Task: estimate the MACE-MPA-0 (machine-learned potential) result for Sr3Ca5 [R-3m] (remark: without LO-TO splitting).
Answer: highest optical phonon frequency at Γ 144 cm⁻¹